Relaxed structures from a DFT study of these cases:
- a 2-atom Sn cluster on bare C54-TiSi2(001)
- a single Sn adatom on bare C54-TiSi2(001)
- a 3-atom Sn cluster on bare C54-TiSi2(001)
- a 4-atom Sn cluster on bare C54-TiSi2(001)
- a 5-atom Sn cluster on bare C54-TiSi2(001)
- a 6-atom Sn cluster on bare C54-TiSi2(001)

They can include metastable forms and reference structures, such as a clean host or a free molecule. Learned potentials proposed many of the starting structures, and made any amorphous part.

A slab (Si64Sn3Ti32, net moment 0.5 μB), relaxed in r2SCAN+rVV10 with the first 48 atoms held:
99
Lattice="12.5473 0 0 -1.763 12.492 0 0 0 25" pbc="T T F"
Si 4.962 0.254 2
Ti 2.242 0.781 2
Si 12.07 1.307 2
Si 9.447 1.816 2
Ti 6.727 2.342 2
Si 4.008 2.869 2
Si 1.384 3.377 2
Ti 11.212 3.904 2
Si 8.493 4.43 2
Si 5.869 4.938 2
Ti 3.15 5.465 2
Si 0.43 5.992 2
Si 10.354 6.5 2
Ti 7.634 7.027 2
Si 4.915 7.553 2
Si 2.292 8.062 2
Ti -0.428 8.588 2
Si 9.4 9.115 2
Si 6.776 9.623 2
Ti 4.057 10.15 2
Si 1.338 10.676 2
Si -1.286 11.184 2
Ti 8.542 11.711 2
Si 5.822 12.238 2
Ti 0 0 4.127
Si 9.828 0.527 4.127
Si 7.204 1.035 4.127
Ti 4.485 1.562 4.127
Si 1.765 2.088 4.127
Si 11.689 2.596 4.127
Ti 8.97 3.123 4.127
Si 6.25 3.65 4.127
Si 3.627 4.158 4.127
Ti 0.907 4.684 4.127
Si 10.735 5.211 4.127
Si 8.111 5.719 4.127
Ti 5.392 6.246 4.127
Si 2.673 6.773 4.127
Si 0.049 7.281 4.127
Ti 9.877 7.807 4.127
Si 7.158 8.334 4.127
Si 4.534 8.842 4.127
Ti 1.814 9.369 4.127
Si -0.905 9.896 4.127
Si 9.019 10.404 4.127
Ti 6.299 10.93 4.127
Si 3.58 11.457 4.127
Si 0.956 11.965 4.127
Ti 11.643 6.279 6.217
Ti 8.081 9.371 6.24
Si 2.747 10.421 6.249
Ti 4.521 12.481 6.243
Si 3.549 0.543 6.282
Si 0.94 1.017 6.264
Si 8.067 2.046 6.277
Si 5.431 2.534 6.302
Si -0.057 3.725 6.285
Si 9.871 4.177 6.274
Si 4.478 5.182 6.271
Si 1.826 5.71 6.27
Si 8.923 6.832 6.283
Si 6.295 7.323 6.259
Ti 3.604 7.808 6.339
Si 0.885 8.32 6.251
Si 10.817 8.818 6.281
Si 5.356 9.94 6.291
Ti 0.036 10.906 6.269
Si 9.874 11.439 6.276
Si 7.261 11.925 6.308
Ti 10.774 1.562 6.366
Ti 2.694 3.123 6.352
Ti 7.175 4.681 6.358
Ti 0.394 2.353 8.348
Ti 8.576 0.718 8.442
Si 7.76 3.178 8.396
Ti 5.005 3.854 8.389
Si -0.508 5.153 8.447
Ti 9.358 5.516 8.372
Si 6.656 6.218 8.383
Si 4.124 6.288 8.404
Ti 1.393 7.023 8.379
Si 11.207 7.499 8.41
Ti 5.783 8.643 8.397
Si 3.07 9.289 8.361
Si 0.533 9.493 8.354
Ti 10.421 10.132 8.409
Ti 2.185 11.703 8.394
Si -0.468 12.286 8.364
Si 11.317 0.124 8.473
Si 5.816 1.17 8.456
Si 3.153 1.761 8.501
Si 10.306 3.066 8.482
Si 2.112 4.49 8.465
Si 8.536 8.184 8.454
Si 7.706 10.555 8.458
Si 4.924 11.285 8.454
Sn 11.536 1.837 10.752
Sn 1.849 2.842 10.755
Sn 0.392 2.437 13.184

A slab (Si64Sn3Ti32), relaxed in r2SCAN+rVV10 with the first 48 atoms held:
99
Lattice="12.5473 0 0 -1.763 12.492 0 0 0 25" pbc="T T F"
Si 4.962 0.254 2
Ti 2.242 0.781 2
Si 12.07 1.307 2
Si 9.447 1.816 2
Ti 6.727 2.342 2
Si 4.008 2.869 2
Si 1.384 3.377 2
Ti 11.212 3.904 2
Si 8.493 4.43 2
Si 5.869 4.938 2
Ti 3.15 5.465 2
Si 0.43 5.992 2
Si 10.354 6.5 2
Ti 7.634 7.027 2
Si 4.915 7.553 2
Si 2.292 8.062 2
Ti -0.428 8.588 2
Si 9.4 9.115 2
Si 6.776 9.623 2
Ti 4.057 10.15 2
Si 1.338 10.676 2
Si -1.286 11.184 2
Ti 8.542 11.711 2
Si 5.822 12.238 2
Ti 0 0 4.127
Si 9.828 0.527 4.127
Si 7.204 1.035 4.127
Ti 4.485 1.562 4.127
Si 1.765 2.088 4.127
Si 11.689 2.596 4.127
Ti 8.97 3.123 4.127
Si 6.25 3.65 4.127
Si 3.627 4.158 4.127
Ti 0.907 4.684 4.127
Si 10.735 5.211 4.127
Si 8.111 5.719 4.127
Ti 5.392 6.246 4.127
Si 2.673 6.773 4.127
Si 0.049 7.281 4.127
Ti 9.877 7.807 4.127
Si 7.158 8.334 4.127
Si 4.534 8.842 4.127
Ti 1.814 9.369 4.127
Si -0.905 9.896 4.127
Si 9.019 10.404 4.127
Ti 6.299 10.93 4.127
Si 3.58 11.457 4.127
Si 0.956 11.965 4.127
Si 0.893 1.095 6.248
Ti 2.683 3.135 6.217
Si 4.49 5.152 6.248
Ti -0.875 6.263 6.227
Si 6.321 7.282 6.25
Si 0.908 8.307 6.248
Si 2.696 10.431 6.248
Si 3.518 0.582 6.273
Ti 10.741 1.589 6.28
Si 8.014 2.062 6.301
Si 5.456 2.545 6.305
Si -0.03 3.704 6.278
Si 9.919 4.183 6.259
Ti 7.199 4.679 6.338
Si 1.857 5.674 6.276
Si 8.941 6.8 6.272
Ti 3.608 7.791 6.33
Si 10.813 8.816 6.301
Ti 8.107 9.364 6.258
Si 5.333 9.931 6.283
Ti 0.004 10.937 6.332
Si 9.843 11.495 6.328
Si 7.239 11.92 6.33
Ti 4.489 12.487 6.306
Si 6.666 6.152 8.349
Si 1.244 0.001 8.37
Si 3.102 1.921 8.417
Ti 0.482 2.462 8.406
Si 10.423 3.056 8.377
Si 7.981 3.333 8.442
Ti 5.029 3.857 8.418
Si 2.338 4.366 8.413
Si -0.412 5.074 8.418
Ti 9.457 5.533 8.392
Si 4.112 6.242 8.372
Ti 1.46 6.981 8.379
Si 11.3 7.485 8.445
Si 8.576 8.038 8.387
Ti 5.673 8.545 8.365
Si 3.049 9.325 8.363
Si 0.51 9.38 8.375
Ti 10.366 10.143 8.42
Ti 2.057 11.703 8.366
Si 11.35 0.4 8.458
Ti 8.586 0.784 8.451
Si 5.508 1.164 8.492
Si 7.467 10.386 8.5
Si 4.916 11.185 8.503
Sn 6.676 2.408 10.511
Sn 8.597 11.638 10.522
Sn 5.591 12.069 10.952

A slab (Si64Sn3Ti32), relaxed in RPBE with the first 48 atoms held:
99
Lattice="12.5473 0 0 -1.763 12.492 0 0 0 25" pbc="T T F"
Si 4.962 0.254 2
Ti 2.242 0.781 2
Si 12.07 1.307 2
Si 9.447 1.816 2
Ti 6.727 2.342 2
Si 4.008 2.869 2
Si 1.384 3.377 2
Ti 11.212 3.904 2
Si 8.493 4.43 2
Si 5.869 4.938 2
Ti 3.15 5.465 2
Si 0.43 5.992 2
Si 10.354 6.5 2
Ti 7.634 7.027 2
Si 4.915 7.553 2
Si 2.292 8.062 2
Ti -0.428 8.588 2
Si 9.4 9.115 2
Si 6.776 9.623 2
Ti 4.057 10.15 2
Si 1.338 10.676 2
Si -1.286 11.184 2
Ti 8.542 11.711 2
Si 5.822 12.238 2
Ti 0 0 4.127
Si 9.828 0.527 4.127
Si 7.204 1.035 4.127
Ti 4.485 1.562 4.127
Si 1.765 2.088 4.127
Si 11.689 2.596 4.127
Ti 8.97 3.123 4.127
Si 6.25 3.65 4.127
Si 3.627 4.158 4.127
Ti 0.907 4.684 4.127
Si 10.735 5.211 4.127
Si 8.111 5.719 4.127
Ti 5.392 6.246 4.127
Si 2.673 6.773 4.127
Si 0.049 7.281 4.127
Ti 9.877 7.807 4.127
Si 7.158 8.334 4.127
Si 4.534 8.842 4.127
Ti 1.814 9.369 4.127
Si -0.905 9.896 4.127
Si 9.019 10.404 4.127
Ti 6.299 10.93 4.127
Si 3.58 11.457 4.127
Si 0.956 11.965 4.127
Ti 6.285 0.003 6.277
Si 3.554 0.552 6.297
Si 0.923 1.035 6.301
Ti 10.755 1.55 6.309
Si 8.057 2.055 6.294
Si 5.43 2.554 6.308
Ti 2.693 3.13 6.323
Si -0.025 3.658 6.328
Si 9.898 4.143 6.302
Ti 7.175 4.672 6.347
Si 4.46 5.222 6.293
Si 8.917 6.817 6.32
Si 6.304 7.309 6.281
Ti 3.612 7.82 6.332
Si 10.824 8.841 6.331
Ti 8.072 9.37 6.27
Si 5.365 9.936 6.318
Si 2.752 10.424 6.29
Si 9.854 11.433 6.297
Si 7.252 11.928 6.319
Si 1.824 5.718 6.366
Ti -0.882 6.245 6.406
Si 0.871 8.316 6.355
Ti 0.038 10.924 6.352
Si 11.265 0.158 8.427
Si 3.248 1.807 8.436
Si 10.235 2.931 8.446
Si 7.704 3.186 8.446
Ti 5.057 3.905 8.438
Si 6.658 6.166 8.412
Si -0.475 12.35 8.438
Ti 8.577 0.724 8.488
Si 5.888 1.275 8.483
Ti 0.445 2.332 8.488
Si 2.406 4.492 8.516
Ti 9.297 5.453 8.465
Si 4.129 6.384 8.451
Si 8.492 8.137 8.496
Ti 5.785 8.609 8.467
Si 3.213 9.317 8.46
Si 0.747 9.593 8.499
Ti 10.34 10.157 8.505
Si 7.631 10.59 8.481
Si 4.983 11.275 8.498
Ti 2.294 11.776 8.452
Si -0.618 4.796 8.572
Ti 1.294 6.97 8.584
Si 10.956 7.529 8.575
Sn -0.502 8.867 10.71
Sn 0.994 4.319 10.752
Sn 11.069 6.041 11.005

A slab (Si64Sn3Ti32), relaxed in PBEsol with the first 48 atoms held:
99
Lattice="12.5473 0 0 -1.763 12.492 0 0 0 25" pbc="T T F"
Si 4.962 0.254 2
Ti 2.242 0.781 2
Si 12.07 1.307 2
Si 9.447 1.816 2
Ti 6.727 2.342 2
Si 4.008 2.869 2
Si 1.384 3.377 2
Ti 11.212 3.904 2
Si 8.493 4.43 2
Si 5.869 4.938 2
Ti 3.15 5.465 2
Si 0.43 5.992 2
Si 10.354 6.5 2
Ti 7.634 7.027 2
Si 4.915 7.553 2
Si 2.292 8.062 2
Ti -0.428 8.588 2
Si 9.4 9.115 2
Si 6.776 9.623 2
Ti 4.057 10.15 2
Si 1.338 10.676 2
Si -1.286 11.184 2
Ti 8.542 11.711 2
Si 5.822 12.238 2
Ti 0 0 4.127
Si 9.828 0.527 4.127
Si 7.204 1.035 4.127
Ti 4.485 1.562 4.127
Si 1.765 2.088 4.127
Si 11.689 2.596 4.127
Ti 8.97 3.123 4.127
Si 6.25 3.65 4.127
Si 3.627 4.158 4.127
Ti 0.907 4.684 4.127
Si 10.735 5.211 4.127
Si 8.111 5.719 4.127
Ti 5.392 6.246 4.127
Si 2.673 6.773 4.127
Si 0.049 7.281 4.127
Ti 9.877 7.807 4.127
Si 7.158 8.334 4.127
Si 4.534 8.842 4.127
Ti 1.814 9.369 4.127
Si -0.905 9.896 4.127
Si 9.019 10.404 4.127
Ti 6.299 10.93 4.127
Si 3.58 11.457 4.127
Si 0.956 11.965 4.127
Ti 6.285 0.005 6.243
Si 3.564 0.543 6.248
Si 8.071 2.05 6.247
Si 4.473 5.222 6.247
Si 6.29 7.314 6.236
Ti 8.068 9.372 6.237
Si 2.736 10.429 6.239
Si 0.907 1.04 6.261
Ti 10.754 1.55 6.282
Si 5.419 2.559 6.26
Ti 2.698 3.127 6.297
Si -0.01 3.65 6.276
Si 9.884 4.145 6.259
Ti 7.172 4.674 6.315
Si 1.804 5.728 6.311
Ti 11.665 6.243 6.334
Si 8.923 6.815 6.277
Ti 3.613 7.821 6.307
Si 0.876 8.311 6.306
Si 10.819 8.849 6.279
Si 5.376 9.933 6.272
Ti 0.041 10.921 6.321
Si 9.866 11.428 6.255
Si 7.247 11.933 6.272
Ti 5.046 3.909 8.341
Si 6.678 6.174 8.334
Si 11.273 0.144 8.353
Ti 8.569 0.734 8.399
Si 5.875 1.301 8.397
Si 3.264 1.77 8.358
Ti 0.447 2.341 8.404
Si 10.225 2.939 8.372
Si 7.692 3.183 8.359
Si 2.411 4.535 8.413
Si -0.631 4.787 8.433
Ti 9.312 5.455 8.38
Si 4.153 6.381 8.373
Si 10.935 7.532 8.437
Si 8.492 8.13 8.426
Ti 5.808 8.612 8.376
Si 3.262 9.361 8.374
Si 0.791 9.592 8.408
Ti 10.337 10.147 8.418
Si 7.631 10.617 8.396
Si 5.016 11.267 8.416
Ti 2.31 11.77 8.359
Si -0.463 12.36 8.367
Ti 1.229 6.945 8.493
Sn -0.516 8.82 10.516
Sn 0.95 4.364 10.565
Sn 11.097 6.053 10.802

A slab (Si64Sn3Ti32), relaxed in RPBE with the first 48 atoms held:
99
Lattice="12.5473 0 0 -1.763 12.492 0 0 0 25" pbc="T T F"
Si 4.962 0.254 2
Ti 2.242 0.781 2
Si 12.07 1.307 2
Si 9.447 1.816 2
Ti 6.727 2.342 2
Si 4.008 2.869 2
Si 1.384 3.377 2
Ti 11.212 3.904 2
Si 8.493 4.43 2
Si 5.869 4.938 2
Ti 3.15 5.465 2
Si 0.43 5.992 2
Si 10.354 6.5 2
Ti 7.634 7.027 2
Si 4.915 7.553 2
Si 2.292 8.062 2
Ti -0.428 8.588 2
Si 9.4 9.115 2
Si 6.776 9.623 2
Ti 4.057 10.15 2
Si 1.338 10.676 2
Si -1.286 11.184 2
Ti 8.542 11.711 2
Si 5.822 12.238 2
Ti 0 0 4.127
Si 9.828 0.527 4.127
Si 7.204 1.035 4.127
Ti 4.485 1.562 4.127
Si 1.765 2.088 4.127
Si 11.689 2.596 4.127
Ti 8.97 3.123 4.127
Si 6.25 3.65 4.127
Si 3.627 4.158 4.127
Ti 0.907 4.684 4.127
Si 10.735 5.211 4.127
Si 8.111 5.719 4.127
Ti 5.392 6.246 4.127
Si 2.673 6.773 4.127
Si 0.049 7.281 4.127
Ti 9.877 7.807 4.127
Si 7.158 8.334 4.127
Si 4.534 8.842 4.127
Ti 1.814 9.369 4.127
Si -0.905 9.896 4.127
Si 9.019 10.404 4.127
Ti 6.299 10.93 4.127
Si 3.58 11.457 4.127
Si 0.956 11.965 4.127
Si 3.55 0.537 6.319
Si 0.942 1.013 6.311
Si 8.056 2.062 6.319
Si 5.428 2.547 6.339
Si -0.049 3.708 6.324
Si 9.88 4.169 6.314
Si 4.464 5.196 6.313
Si 1.827 5.717 6.31
Ti 11.647 6.274 6.26
Si 8.922 6.821 6.319
Si 6.306 7.31 6.301
Ti 3.602 7.81 6.345
Si 0.877 8.334 6.297
Si 10.818 8.823 6.316
Ti 8.083 9.368 6.281
Si 5.357 9.928 6.328
Si 2.756 10.409 6.295
Ti 0.035 10.911 6.287
Si 9.868 11.444 6.317
Si 7.257 11.934 6.345
Ti 4.521 12.482 6.283
Ti 10.772 1.561 6.4
Ti 2.693 3.123 6.391
Ti 7.173 4.684 6.363
Ti 0.417 2.354 8.445
Si 6.661 6.161 8.447
Si 3.084 9.236 8.438
Si 0.517 9.558 8.433
Si -0.449 12.237 8.449
Si 11.3 0.143 8.537
Ti 8.556 0.732 8.521
Si 5.819 1.208 8.51
Si 10.293 3.02 8.547
Si 7.725 3.231 8.463
Ti 4.994 3.873 8.476
Si 2.131 4.5 8.53
Si -0.495 5.111 8.509
Ti 9.364 5.506 8.456
Si 4.106 6.351 8.469
Ti 1.379 7.037 8.464
Si 11.198 7.506 8.473
Si 8.536 8.153 8.511
Ti 5.791 8.626 8.485
Ti 10.396 10.125 8.49
Si 7.675 10.582 8.514
Si 4.951 11.253 8.503
Ti 2.219 11.702 8.475
Si 3.172 1.756 8.557
Sn 11.497 1.825 10.907
Sn 1.855 2.832 10.924
Sn 0.378 2.387 13.392

A slab (Si64Sn3Ti32), relaxed in PBEsol with the first 48 atoms held:
99
Lattice="12.5473 0 0 -1.763 12.492 0 0 0 25" pbc="T T F"
Si 4.962 0.254 2
Ti 2.242 0.781 2
Si 12.07 1.307 2
Si 9.447 1.816 2
Ti 6.727 2.342 2
Si 4.008 2.869 2
Si 1.384 3.377 2
Ti 11.212 3.904 2
Si 8.493 4.43 2
Si 5.869 4.938 2
Ti 3.15 5.465 2
Si 0.43 5.992 2
Si 10.354 6.5 2
Ti 7.634 7.027 2
Si 4.915 7.553 2
Si 2.292 8.062 2
Ti -0.428 8.588 2
Si 9.4 9.115 2
Si 6.776 9.623 2
Ti 4.057 10.15 2
Si 1.338 10.676 2
Si -1.286 11.184 2
Ti 8.542 11.711 2
Si 5.822 12.238 2
Ti 0 0 4.127
Si 9.828 0.527 4.127
Si 7.204 1.035 4.127
Ti 4.485 1.562 4.127
Si 1.765 2.088 4.127
Si 11.689 2.596 4.127
Ti 8.97 3.123 4.127
Si 6.25 3.65 4.127
Si 3.627 4.158 4.127
Ti 0.907 4.684 4.127
Si 10.735 5.211 4.127
Si 8.111 5.719 4.127
Ti 5.392 6.246 4.127
Si 2.673 6.773 4.127
Si 0.049 7.281 4.127
Ti 9.877 7.807 4.127
Si 7.158 8.334 4.127
Si 4.534 8.842 4.127
Ti 1.814 9.369 4.127
Si -0.905 9.896 4.127
Si 9.019 10.404 4.127
Ti 6.299 10.93 4.127
Si 3.58 11.457 4.127
Si 0.956 11.965 4.127
Ti 11.646 6.276 6.225
Ti 8.082 9.368 6.246
Si 2.741 10.415 6.25
Ti 4.519 12.483 6.25
Si 3.56 0.535 6.274
Si 0.934 1.011 6.262
Si 8.068 2.055 6.271
Si 5.42 2.554 6.293
Ti 2.694 3.124 6.347
Si -0.043 3.71 6.276
Si 9.869 4.17 6.27
Ti 7.173 4.684 6.329
Si 4.479 5.189 6.266
Si 1.817 5.72 6.265
Si 8.933 6.814 6.276
Si 6.292 7.315 6.254
Ti 3.603 7.811 6.314
Si 0.891 8.329 6.255
Si 10.807 8.83 6.271
Si 5.366 9.924 6.281
Ti 0.037 10.909 6.254
Si 9.88 11.443 6.273
Si 7.248 11.939 6.297
Ti 10.771 1.56 6.352
Ti 0.424 2.351 8.332
Ti 8.554 0.742 8.43
Si 5.806 1.237 8.419
Si 7.723 3.225 8.374
Ti 4.975 3.874 8.389
Si -0.488 5.089 8.422
Ti 9.382 5.498 8.372
Si 6.668 6.168 8.361
Si 4.098 6.34 8.379
Ti 1.366 7.027 8.377
Si 11.191 7.525 8.389
Si 8.557 8.129 8.418
Ti 5.808 8.623 8.393
Si 3.087 9.251 8.357
Si 0.512 9.544 8.355
Ti 10.387 10.135 8.403
Si 7.667 10.611 8.418
Si 4.973 11.229 8.41
Ti 2.224 11.705 8.384
Si -0.445 12.243 8.373
Si 11.292 0.152 8.456
Si 3.165 1.747 8.476
Si 10.311 3.015 8.463
Si 2.116 4.496 8.454
Sn 11.533 1.829 10.73
Sn 1.826 2.825 10.744
Sn 0.38 2.389 13.151

A slab (Si64Sn4Ti32), relaxed in r2SCAN+rVV10 with the first 48 atoms held:
100
Lattice="12.5473 0 0 -1.763 12.492 0 0 0 25" pbc="T T F"
Si 4.962 0.254 2
Ti 2.242 0.781 2
Si 12.07 1.307 2
Si 9.447 1.816 2
Ti 6.727 2.342 2
Si 4.008 2.869 2
Si 1.384 3.377 2
Ti 11.212 3.904 2
Si 8.493 4.43 2
Si 5.869 4.938 2
Ti 3.15 5.465 2
Si 0.43 5.992 2
Si 10.354 6.5 2
Ti 7.634 7.027 2
Si 4.915 7.553 2
Si 2.292 8.062 2
Ti -0.428 8.588 2
Si 9.4 9.115 2
Si 6.776 9.623 2
Ti 4.057 10.15 2
Si 1.338 10.676 2
Si -1.286 11.184 2
Ti 8.542 11.711 2
Si 5.822 12.238 2
Ti 0 0 4.127
Si 9.828 0.527 4.127
Si 7.204 1.035 4.127
Ti 4.485 1.562 4.127
Si 1.765 2.088 4.127
Si 11.689 2.596 4.127
Ti 8.97 3.123 4.127
Si 6.25 3.65 4.127
Si 3.627 4.158 4.127
Ti 0.907 4.684 4.127
Si 10.735 5.211 4.127
Si 8.111 5.719 4.127
Ti 5.392 6.246 4.127
Si 2.673 6.773 4.127
Si 0.049 7.281 4.127
Ti 9.877 7.807 4.127
Si 7.158 8.334 4.127
Si 4.534 8.842 4.127
Ti 1.814 9.369 4.127
Si -0.905 9.896 4.127
Si 9.019 10.404 4.127
Ti 6.299 10.93 4.127
Si 3.58 11.457 4.127
Si 0.956 11.965 4.127
Si 3.539 0.529 6.238
Si 1.847 5.713 6.231
Si 0.9 8.327 6.232
Si 10.8 8.841 6.249
Si 2.747 10.405 6.231
Si 0.906 1.072 6.257
Ti 10.776 1.574 6.3
Si 8.013 2.113 6.295
Si 5.401 2.55 6.317
Ti 2.692 3.127 6.304
Si -0.042 3.664 6.283
Si 9.921 4.146 6.302
Ti 7.147 4.702 6.26
Si 4.481 5.194 6.265
Ti -0.877 6.261 6.29
Si 8.957 6.76 6.273
Si 6.314 7.293 6.277
Ti 3.604 7.806 6.301
Ti 8.09 9.362 6.292
Si 5.368 9.931 6.337
Ti 0.009 10.93 6.297
Si 9.827 11.51 6.284
Si 7.235 11.953 6.313
Ti 4.52 12.482 6.287
Ti 1.461 7.049 8.34
Si 3.083 9.265 8.332
Si 0.551 9.447 8.345
Si -0.585 12.391 8.337
Ti 8.343 0.735 8.423
Si 3.115 1.641 8.352
Ti 0.404 2.365 8.42
Si 7.727 3.531 8.406
Ti 4.964 3.883 8.413
Si 2.288 4.615 8.356
Si -0.205 4.984 8.395
Ti 9.517 5.477 8.428
Si 6.744 6.1 8.372
Si 4.185 6.376 8.381
Si 11.223 7.701 8.358
Si 8.656 7.985 8.371
Ti 10.419 10.201 8.356
Si 7.815 10.707 8.443
Ti 2.091 11.655 8.351
Si 11.177 0.246 8.53
Si 5.599 1.15 8.47
Si 10.102 2.727 8.478
Ti 5.878 8.607 8.452
Si 4.734 11.167 8.488
Sn 6.726 2.365 10.509
Sn 11.239 3.939 10.513
Sn 6.299 10.893 10.56
Sn 9.869 1.135 10.895

A slab (Si64Sn4Ti32), relaxed in r2SCAN+rVV10 with the first 48 atoms held:
100
Lattice="12.5473 0 0 -1.763 12.492 0 0 0 25" pbc="T T F"
Si 4.962 0.254 2
Ti 2.242 0.781 2
Si 12.07 1.307 2
Si 9.447 1.816 2
Ti 6.727 2.342 2
Si 4.008 2.869 2
Si 1.384 3.377 2
Ti 11.212 3.904 2
Si 8.493 4.43 2
Si 5.869 4.938 2
Ti 3.15 5.465 2
Si 0.43 5.992 2
Si 10.354 6.5 2
Ti 7.634 7.027 2
Si 4.915 7.553 2
Si 2.292 8.062 2
Ti -0.428 8.588 2
Si 9.4 9.115 2
Si 6.776 9.623 2
Ti 4.057 10.15 2
Si 1.338 10.676 2
Si -1.286 11.184 2
Ti 8.542 11.711 2
Si 5.822 12.238 2
Ti 0 0 4.127
Si 9.828 0.527 4.127
Si 7.204 1.035 4.127
Ti 4.485 1.562 4.127
Si 1.765 2.088 4.127
Si 11.689 2.596 4.127
Ti 8.97 3.123 4.127
Si 6.25 3.65 4.127
Si 3.627 4.158 4.127
Ti 0.907 4.684 4.127
Si 10.735 5.211 4.127
Si 8.111 5.719 4.127
Ti 5.392 6.246 4.127
Si 2.673 6.773 4.127
Si 0.049 7.281 4.127
Ti 9.877 7.807 4.127
Si 7.158 8.334 4.127
Si 4.534 8.842 4.127
Ti 1.814 9.369 4.127
Si -0.905 9.896 4.127
Si 9.019 10.404 4.127
Ti 6.299 10.93 4.127
Si 3.58 11.457 4.127
Si 0.956 11.965 4.127
Ti 6.282 0.007 6.23
Si 8.052 2.059 6.245
Si 4.465 5.191 6.24
Ti 8.053 9.387 6.248
Si 2.734 10.433 6.243
Si 3.551 0.559 6.254
Si 0.895 1.072 6.254
Ti 10.745 1.563 6.303
Si 5.424 2.545 6.259
Ti 2.685 3.109 6.252
Si -0.043 3.677 6.284
Si 9.884 4.176 6.259
Ti 7.167 4.667 6.308
Si 1.819 5.691 6.324
Ti -0.859 6.241 6.315
Si 8.907 6.837 6.301
Si 6.305 7.294 6.297
Ti 3.617 7.81 6.329
Si 0.912 8.288 6.298
Si 10.84 8.831 6.275
Si 5.378 9.934 6.298
Ti 0.036 10.937 6.341
Si 9.864 11.432 6.256
Si 7.248 11.947 6.274
Si 7.682 3.188 8.339
Ti 4.991 3.839 8.344
Si 11.294 0.1 8.36
Ti 8.576 0.758 8.407
Si 5.861 1.253 8.408
Si 3.219 1.801 8.356
Ti 0.407 2.385 8.414
Si 10.203 3.013 8.373
Si 2.38 4.397 8.429
Ti 9.247 5.478 8.411
Si 6.523 6.016 8.416
Si 4.061 6.258 8.372
Si 11.012 7.477 8.425
Ti 5.856 8.647 8.417
Si 3.296 9.418 8.372
Si 0.822 9.537 8.393
Ti 10.481 10.175 8.393
Si 7.643 10.714 8.388
Ti 2.261 11.778 8.366
Si -0.47 12.461 8.361
Si -0.68 4.849 8.477
Ti 1.305 6.936 8.478
Si 8.645 8.316 8.463
Si 4.949 11.366 8.481
Sn 7.573 7.121 10.519
Sn -0.467 8.729 10.519
Sn 0.912 4.506 10.574
Sn 10.831 6.057 10.87

A slab (Si64Sn4Ti32), relaxed in r2SCAN+rVV10 with the first 48 atoms held:
100
Lattice="12.5473 0 0 -1.763 12.492 0 0 0 25" pbc="T T F"
Si 4.962 0.254 2
Ti 2.242 0.781 2
Si 12.07 1.307 2
Si 9.447 1.816 2
Ti 6.727 2.342 2
Si 4.008 2.869 2
Si 1.384 3.377 2
Ti 11.212 3.904 2
Si 8.493 4.43 2
Si 5.869 4.938 2
Ti 3.15 5.465 2
Si 0.43 5.992 2
Si 10.354 6.5 2
Ti 7.634 7.027 2
Si 4.915 7.553 2
Si 2.292 8.062 2
Ti -0.428 8.588 2
Si 9.4 9.115 2
Si 6.776 9.623 2
Ti 4.057 10.15 2
Si 1.338 10.676 2
Si -1.286 11.184 2
Ti 8.542 11.711 2
Si 5.822 12.238 2
Ti 0 0 4.127
Si 9.828 0.527 4.127
Si 7.204 1.035 4.127
Ti 4.485 1.562 4.127
Si 1.765 2.088 4.127
Si 11.689 2.596 4.127
Ti 8.97 3.123 4.127
Si 6.25 3.65 4.127
Si 3.627 4.158 4.127
Ti 0.907 4.684 4.127
Si 10.735 5.211 4.127
Si 8.111 5.719 4.127
Ti 5.392 6.246 4.127
Si 2.673 6.773 4.127
Si 0.049 7.281 4.127
Ti 9.877 7.807 4.127
Si 7.158 8.334 4.127
Si 4.534 8.842 4.127
Ti 1.814 9.369 4.127
Si -0.905 9.896 4.127
Si 9.019 10.404 4.127
Ti 6.299 10.93 4.127
Si 3.58 11.457 4.127
Si 0.956 11.965 4.127
Si 4.471 5.207 6.242
Ti 8.075 9.376 6.241
Si 2.727 10.443 6.25
Si 9.854 11.446 6.242
Ti 4.502 12.486 6.237
Si 3.525 0.569 6.279
Si 0.907 1.071 6.291
Ti 10.749 1.558 6.32
Si 8.098 2.012 6.264
Si 5.431 2.535 6.266
Ti 2.693 3.119 6.258
Si -0.039 3.674 6.325
Si 9.88 4.157 6.286
Ti 7.182 4.682 6.344
Si 1.841 5.673 6.327
Ti -0.869 6.257 6.27
Si 8.957 6.807 6.282
Si 6.281 7.321 6.251
Ti 3.599 7.82 6.334
Si 0.907 8.317 6.261
Si 10.805 8.813 6.258
Si 5.351 9.949 6.29
Ti 0.014 10.94 6.326
Si 7.249 11.936 6.319
Si 7.483 3.072 8.333
Ti 5.017 3.884 8.336
Si 11.282 0.131 8.406
Si 5.794 1.194 8.447
Si 3.258 1.864 8.406
Si 10.419 3.021 8.436
Si -0.592 4.992 8.442
Ti 9.298 5.466 8.406
Si 6.634 6.211 8.355
Si 4.126 6.305 8.38
Ti 1.409 7.033 8.414
Si 11.049 7.566 8.369
Si 8.529 8.129 8.433
Ti 5.796 8.648 8.394
Si 3.085 9.329 8.362
Si 0.543 9.461 8.376
Ti 10.389 10.14 8.359
Si 7.71 10.584 8.443
Si 4.976 11.284 8.441
Ti 2.203 11.75 8.399
Si -0.514 12.384 8.393
Ti 8.595 0.759 8.519
Ti 0.443 2.389 8.521
Si 2.451 4.288 8.491
Sn 1.023 5.074 10.527
Sn 8.778 3.447 10.585
Sn 10.748 1.221 10.773
Sn 11.536 3.68 12.016
